Computed values

Calculations on a polar o-phase (Pca21) ZrO2 (111) film with 5 layers of metal ions and vacuum on both sides (polar along c, 1 × (2 N in place of 3 O) on each face of the 46 Å² cell) with r2SCAN+rVV10 (remark: not checked against measurements; includes the effect of the field from its faces' net charge) yield an excess normal force per unit width per face along the 7.17 Å cell edge (positive in tension) of 3.84 N/m, a surface excess stress per side of the slab, at right angles to the 7.17 Å cell axis (negative if compressive) of 1.78 N/m and an excess shear stress per face along the 7.17 Å cell edge (absolute value) of 0.35 N/m.